Task: estimate the DFT (PBEsol) result for c-boron nitride (at 5 GPa).
Answer: bulk modulus 405 GPa
When BN (cubic, F-43m) at ambient pressure is measured, the bulk modulus is 369 GPa.